ordered PbSnSe0.5Te1.5 in R3m
functional: GGA-PBEsol
calculated energy gap between occupied and unoccupied states: 0.141 eV

ordered Cu2ZnSnSe1.5S0.5Te2 in Cm
functional: PET-MAD-S 1.6 (machine-learned potential)
Hill shear modulus: 23.34 GPa
modulus of elasticity (Hill average): 61.37 GPa
maximum phonon frequency at Γ (simulation cell): 272.1 cm⁻¹
energy relative to the composition-weighted average of Cu2ZnSnSe2Te2 and Cu2ZnSnS2Te2 in their Fmm2 forms: 0.288 meV per atom
VRH Poisson's ratio: 0.315
vL (polycrystal): 3.884 km/s

KZrTe2 in R3m
functional: MACE-MPA-0 (machine-learned potential)
remark: without LO-TO splitting
highest phonon wavenumber at q = 0 (without LO–TO splitting): 177 cm⁻¹

anticotunnite Mg2Si, Sb_{Si} center, 1 in 16
functional: r²SCAN
cell parameter a: 7.045 angstrom
unit cell dimension b: 4.215 angstrom
c lattice constant: 8.013 angstrom
average distance from the dopant site to its 9 nearest neighbors: 2.986 angstrom
volume change per atom: 1.437 %